First-principles data

Compound & Space group & Case & Method & Remark & Result \\
\hline
diamond cubic Si & #227 & C–F defect pair (C_Si–F_i), in its lowest form at each charge & DD-r²SCAN & - & lowest principal value of the elastic dipole tensor for q = -1, E_F = E_VBM (positive = expansive) -11.7 eV; second-largest principal value of the elastic dipole tensor P_ij at q = -1 with the Fermi level at the valence band edge (positive sign for expansion) -11.0 eV; maximum eigenvalue of the elastic dipole tensor P_ij for q = -1 and E_F = E_VBM (positive = expansive) -10.5 eV \\
Ru(0001) (bare) versus SiOCH, represented by methylated amorphous SiO2 with 2.8 Si–CH3 and 1.4 OH per nm² & - & initial uptake of bis(ethylcyclopentadienyl)ruthenium after the inhibitor benzenethiol (100 Pa; a layer with a one-molecule gap in each cell wherever it stays), precursor at 10 Pa & transition-state theory on rev-vdW-DF2//r²SCAN+rVV10 (no better than guessing on published processes) & this method missed its lab check on sticking probabilities; first steps on ideal surfaces, not a film's selectivity; one patch of a glass that a learned potential made; the limits are for a further step that takes 1 s or no time; the slab may have a lower form; this approach missed its lab check on selectivity; uptake on Ru(0001) may be too high; uptake on SiOCH may be too high & lower bound on the uptake rate on Ru(0001) relative to that on SiOCH at 150 °C, as log10 19.1; lower bound on the uptake rate on Ru(0001) relative to that on SiOCH at 250 °C, as log10 16.4; upper end of the range of log10(rate on Ru(0001) / rate on SiOCH) for uptake at 150 °C 22.0; upper end of the range of log10(rate on Ru(0001) / rate on SiOCH) for uptake at 250 °C 17.8 \\
amorphous In-Ga oxide (In:Ga = 2:1) & - & O atom (bonded to 3 In; 3.41 Å from the defect) at an O vacancy (charge +2; the missing O was bonded to 3 In and 1 Ga; nearest metals Ga at 2.1 Å, In at 2.2 Å, In at 2.6 Å, In at 2.6 Å and Ga at 3.3 Å) & HSE06 on r²SCAN geometries & such values missed their lab check; a learned potential made the glass & ¹⁷O quadrupolar coupling constant C_Q 5.65 MHz \\
gaseous ZnCl2(NH3) & - & - & PBE0-D3(BJ) & - & d(Zn-Cl), centre to ligand 2.128 Å; d(Zn-N), centre to ligand 2.110 Å; IAO charge on the central Zn 1.37 e; Bader partial charge on the Zn centre 1.14 e \\
a-WO3 surface (4.1 OH nm⁻²) representing the native oxide of tungsten & - & reaction [C4H9S]* + MoO2Cl2 → Cl* + [C4H9S]MoO2Cl at a full inhibitor layer of butanethiol (bound by BuSH + OH* → C4H9S* + H2O; 4.1 per nm²), less one molecule per cell,, 1.46 nm² cell & r²SCAN+rVV10 & not checked against measurements; one patch of a glass that a learned potential made; other bonds change too; the separated products may be too high & reaction energy from the separated reactants to the separated products 0.22 eV \\
amorphous multicomponent oxide with In, Ga and Zn cations in a mole ratio of 1:1:4 & - & O atom (bonded to 4 Zn; 3.81 Å from the defect) at interstitial H (charge +1; as a hydroxyl; nearest metals Zn at 2.3 Å, Zn at 2.4 Å, Zn at 2.4 Å, In at 2.5 Å and Zn at 2.6 Å) & DFT (r2SCAN) & not checked against measurements; a learned potential made the glass; includes a lasting rearrangement of the glass; without the cell's charged background, about 0.2 eV higher per unit of positive charge; with the core hole its sign may differ & initial-state contribution to the O 1s binding energy shift from the average over O atoms in the defect-free film 0.29 eV; ΔE_B(O 1s, initial state) with respect to the same site in the defect-free cell 0.05 eV \\
Cu at the (20-21)[1-210] symmetric tilt boundary in hexagonal close-packed Ru & - & 1.39 solute atoms per nm² & DFT (r2SCAN) & this method missed its lab check & most negative segregation energy among the sites, from the most stable site in bulk Ru (negative = attractive) -0.58 eV \\
an isolated pair of neutral Ne and Hg atoms & - & lowest electronic state found, spin-unrestricted & scalar-relativistic r²SCAN & - & S² expectation value at an internuclear distance of 2 Å 0.00; S² expectation value at an internuclear distance of 2.2 Å 0.00; S² expectation value at an internuclear distance of 2.4 Å 0.00; S² expectation value at an internuclear distance of 2.6 Å 0.00; S² expectation value at an internuclear distance of 2.8 Å 0.00; S² expectation value at an internuclear distance of 3 Å 0.00 \\
gaseous Si(OEt) & - & name: ethoxosilicon & ωB97X-D3(BJ) & - & net Hirshfeld charge on the Si atom 0.13 e; Hirshfeld group charge q(OEt) -0.13 e; integrated spin density on the Si atom (Hirshfeld partitioning) 0.89; OEt Hirshfeld spin population 0.11 \\
gaseous Ir(PF3) & - & name: (trifluorophosphine)iridium & binary-encounter-Bethe (BEB) theory on Hartree-Fock orbitals with an ωB97M-V threshold & not checked against measurements; Hartree-Fock's electronic state may differ from DFT's & electron-impact total ionization cross section (TICS) at 70 eV 11.2 Å²; electron-impact total ionization cross section (TICS) at 100 eV 11.3 Å²; electron-impact total ionization cross section (TICS) at 200 eV 9.68 Å²; electron-impact total ionization cross section (TICS) at 500 eV 6.09 Å²; electron-impact total ionization cross section (TICS) at 1000 eV 3.80 Å² \\
unsupported (101) nanosheet comprising 5 cationic layers of t-HfO2 (P42/nmc) & - & indexed on a 3.6 × 3.6 × 5.2 Å cell, in-plane lattice relaxed, with areas as cut, bare & r²SCAN+rVV10 & not checked against measurements; the film left that phase as it relaxed, and what it became depends on the search; the k-mesh can miss a band edge & IP (average of both sides) 7.17 eV; mean of the top- and bottom-surface EAs 2.33 eV; calculated bandgap (counting any surface states) 4.85 eV \\
low-density amorphous InGaZnO4 (mass density 4.75 g/cm³) containing an O_i defect & - & at a site where it rests at charge 0 as a peroxide ion, with O bonded to Ga at 1.91 Å, Zn at 2.03 Å, and O bonded to Ga at 1.89 Å, Zn at 2.20 Å & hybrid DFT (HSE06) & a learned potential made the glass; not checked against measurements, and a related check on crystals missed; the RPA puts such levels lower in energy; one site in one model & trap depth E_c − E_t (0/2-) 0.99 eV \\
perovskite BaTiO3 with 3 Ba replaced by Ca in a supercell of 8 formula units & - & one quasi-random cell, stress-free, space group Pmm2, pseudocubic axes a ≤ b ≤ c & r²SCAN+rVV10 & not checked against measurements; the perovskite cell's tilts and polarity may come from its cation order; includes local shifts around the defects & mean polar off-centring of titanium along the a axis 0.000 Å; average polar displacement of Ti along b 0.000 Å; polar displacement parallel to c averaged over titanium sites 0.198 Å \\
beta-Si3N4 & - & Re dopant on a Si site, net spin 1 μB at charge 0 and 0 μB at charge -1 & hybrid DFT (HSE06) & such barriers missed their lab check, and real ones can be far lower & electron capture barrier E_b (classical, CCD, initial charge state q = 0) 1.06 eV; Marcus activation energy for electron capture by the defect in charge state 0 1.01 eV \\
aniline adsorbed on amorphous SiO2 with 4.1 Si-CH3 per nm² & - & coverage 0.69 per nm², intact & RPA@PBEsol//r²SCAN+rVV10 & not checked against measurements; one small patch, and a learned potential made the glass & adsorption energy (negative if bound) -0.61 eV \\
substrate-free brookite-type TiO2 film ((001) orientation, 6 cation layers) & - & indexed on a 9.2 × 5.4 × 5.1 Å cell, with 3 H2O taken up on each face per 50 Å² cell & r²SCAN+rVV10 & the same calculation in HSE06 missed its lab check; sensitive to the arrangement of H; the k-mesh can miss a band edge & ionisation potential from the bulk valence band maximum averaged over the two faces 6.91 eV \\
HfO2 (Pca2₁) doped with Ti at 6.25% of the cation sublattice & - & (111) film at +3% biaxial strain, one quasi-random Hf30Ti2O64 cell & r²SCAN+rVV10 & - & effective number of nearest neighbors of Ti 5.5; mean bond length at Ti sites 1.979 Å; effective number of nearest neighbors of Hf 6.4; mean bond length at Hf sites 2.130 Å; effective number of nearest neighbors of O 3.2; mean bond length at O sites 2.120 Å \\
substitutional tin (Sn_Zn) with additional hydrogen near the a-Al2O3/a-InGaZn4O7 heterointerface & - & 6.8 Å into the amorphous InGaZn4O7 from interface 1 & hybrid DFT (HSE06) & one site in one model; a metastable level; the glass itself may hold the carrier; this method missed its lab check & (+2/+1) charge transition level above the VBM of amorphous InGaZn4O7 1.75 eV \\
BCl3 on hydroxylated wurtzite ZnO(0001) (5.6 bridging OH/nm²) & - & coverage 0.92 per nm², intact & r²SCAN+rVV10 & the slab has an unscreened polarization field; at best metastable, as a reacted form is lower in r2SCAN+rVV10; a bond of the surface opens & Q_Bader(adsorbate), net 0.00 e; vacuum level shift ΔE_vac due to adsorption 1.99 eV \\
the transition state of the gas-phase ligand exchange WOF4 + SiH2Cl2 → WOClF3 + SiH2ClF & - & singlet path & ωB97X-D3(BJ) & - & length of the developing silicon–fluorine bond 1.79 Å; Mayer bond order of the developing silicon–fluorine bond 0.64 \\
H_i in the interfacial region of SiO2 on Si(110) & - & 0.1 Å into the Si from interface 2, bonded to 2 Si at charge +1, bonded to 1 Si at charge -1 & hybrid DFT (HSE06) & one site in one model; a metastable level; this method missed its lab check & E(0/-1) − E_V, with E_V of Si 0.56 eV; thermodynamic transition level (0/-1), energy below the conduction band minimum of Si 0.56 eV; (0/-1) charge transition level above the VBM of amorphous SiO2 4.16 eV; E_C − E_t (0/-1, a-SiO2) 3.31 eV \\
bare TiN(100) & - & ordered monolayer of the thiol C8H18S (R-SH → RS* + ½ H2, R = octyl), 3.74 molecules per nm², 1 per cell & rev-vdW-DF2 & this kind of calculation missed its lab check & monolayer height, measured from the uncoated surface's highest atom to the molecules' highest atom with H omitted 9.3 Å \\
ScAl7N8 & #8 & Hf dopant on a Sc site, an ordered alloy & r²SCAN with HSE06 band edges + a polaron self-interaction correction & this method missed its lab check on levels & ZPL (h⁺ capture at q = 0) 4.80 eV; Franck–Condon relaxation energy on hole trapping by the 0 charge state 0.69 eV; average vibrational quantum for hole capture by a center of charge 0 80 meV; lower bound on the Huang–Rhys factor S for hole capture in charge state 0 8.5; classical hole capture barrier (q = 0) 6.18 eV; PL band width W(300 K) for hole capture by the 0 state 0.58 eV \\
cyclic CH(SiH2)CHCHCHCH adsorbed on Si-terminated CoSi2(111) & - & - & r²SCAN+rVV10//rev-vdW-DF2 & the same calculation in rev-vdW-DF2 missed its lab check & formation energy E_f with respect to gaseous SiH4, CH4 and H2 5.15 eV \\
amorphous multicomponent oxide with In, Ga and Zn cations in a mole ratio of 2:1:1 & - & O atom (neighbours Ga at 1.83 Å (which has 4 O), Zn at 1.92 Å (4 O), In at 2.17 Å (5 O), In at 2.63 Å (6 O); 2.9 Å from the defect) at an O vacancy (charge +2; the missing O was bonded to 2 In and 1 Ga; nearest metals In at 2.3 Å, Ga at 2.4 Å, In at 2.4 Å, In at 2.7 Å and Ga at 3.5 Å), 1 eV broadening, energy scale calibrated to ZnO's measured peak & r²SCAN with half a core hole & not checked against measurements; a learned potential made the glass; includes a lasting rearrangement of the glass & maximum cross-section σ_max of the 1st of 2 O K-edge absorption peaks 1.07 Mb; O K-edge XAS intensity at the top of peak 2 of 2 (as a cross section) 0.87 Mb \\
nitrogen incorporated in place of oxygen in an amorphous oxide of In, Ga and Zn in the atomic ratio 2:2:1 & - & at an O site originally bonded to Ga at 1.83 Å, Zn at 1.99 Å, In at 2.18 Å, Fermi level at the conduction band minimum, against ½N2 and ½O2 & DD-PBE0 & a learned potential made the glass; not checked against measurements, and a related check on crystals missed; a single hole may be bound too weakly; one site in one model & ΔE_f (charge 0) 4.83 eV \\
monoclinic ZrO2(-111) hydroxylated to 4.5 bridged OH groups/nm² & - & C atom (in C9H24N3Zr; bonded to 3 H and N; one of 3 alike) of the adsorbed product of the step O-H* + Zr(NEtMe)4 → O-Zr(NEtMe)3* + HNEtMe, coverage 0.75 per nm² & HSE06 ΔSCF on r²SCAN+rVV10 geometries & its lab check passed, but had no case like this; the product may have lower forms & C 1s core-electron binding energy (CEBE) from the adsorbate-free substrate's vacuum level on a scale anchored to one measured line 289.97 eV \\
polar orthorhombic (Pca21) HfO2 with Sn on 6.25% of the cation sites & - & stress-free, one quasi-random Hf30Sn2O64 cell, uniform polarization reversal with the polar and spacer layers swapping roles & HSE06 on r²SCAN+rVV10 geometries & not checked against measurements; may be too low, as this method's own top may lie elsewhere & activation barrier for ferroelectric switching 25.8 meV per formula unit \\
aqueous reaction Si(NHSiH3)2(OH)-NHSiH3 + HF + CH3COOH (Si–N cleavage, silicon nitride cluster model) & - & 3 further explicit waters, etchant at 1 mol/L, its parts already together, associative path & ωB97M-V/C-PCM//B3LYP-D4 & this method missed its lab check; ωB97M-V's Si-N barriers are far below those from measured etch rates & Gibbs free energy barrier at 25 °C (largest rise from the reactants or any preceding minimum) 43.1 kJ/mol; base-10 logarithm of the per-bond Eyring rate in s⁻¹ at 25 °C and a pre-associated etchant concentration of 1 mol L⁻¹ 5.2 \\
isolated Y⁰–Xe⁰ atom pair & - & lowest electronic state found, head-on collision, by centre-of-mass energy & scalar-relativistic CCSD(T) & not checked against measurements; less sure, as one determinant describes the pair poorly & r_min at 10 eV 1.991 Å \\
Mo3Al(110) slab & #223 & outer planes as cut: Mo2/Mo2/Mo2/Al2 at depths of 0.0/0.9/1.8/2.6 Å & RPBE//rev-vdW-DF2 & not checked against measurements & surface energy (at mid-range chemical potentials) 3.14 J m⁻² \\
dissociation of adsorbed CH3CH2CH3 into CH3CHCH3* and H* on Si-terminated t-WSi2(112) (tetragonal) & - & - & rev-vdW-DF2 & this method missed its lab check & forward barrier E_a,fwd, referenced to the adsorbed reactant 1.35 eV; E_TS − E(gas-phase reactant) 1.03 eV \\